Calculated properties

rhombohedral InGa5B2Sb8 [No. 160]
functional: DFT (PBEsol)
E_form: 0.15 eV per atom

orthorhombic GaAl2P2Sb [No. 44]
functional: r2SCAN meta-GGA
aggregate compressional wave velocity VP: 6.066 km/s
shear sound speed (polycrystalline): 3.493 km/s
ΘD (elastic): 405.6 K